First-principles data

- reaction CH2CCH(CH2)O* + O* → CH2CH(O)CCH* + OH* on the Ir(100) surface: rev-vdW-DF2 TS C···H distance (bond cleavage) 1.43 Å, length of the forming H-O bond in the transition state 1.15 Å, imaginary frequency of the transition state (magnitude, rigid slab) 1067 cm⁻¹, net Bader charge of the adsorbate at the transition state -1.24 e, ZPE correction to the forward barrier -0.14 eV
- CH3CH2I(ads) → CH3CHI(ads) + H(ads) on Mo(110) at a CO precoverage of 10.7 nm⁻², simulation cell of 1.12 nm² in the surface plane: rev-vdW-DF2 TS C···H distance (bond cleavage) 1.55 Å, imaginary frequency of the transition state (magnitude, rigid slab) 871 cm⁻¹, net Bader charge of the adsorbate at the transition state -0.02 e, ZPE correction to the forward barrier -0.17 eV